First-principles data

According to harmonic transition-state theory on optB88-vdW//rev-vdW-DF2, the (CH₃)₂NNH₂* → N(CH₃)₂* + NH₂* elementary step on ruthenium (0001) with 0.6 p-cymene molecules per square nanometre (1.59 nm² cell, cymene: p-cymene) (remark: the same calculation in rev-vdW-DF2 missed its lab check on clean surfaces' barriers; any barrier to entering the layer is left out; may be too fast, as any rise to the separated fragments isn't counted) has a base-10 logarithm of the reaction probability per incident gas molecule at 300 °C, if not blocked by the layer of 0.0.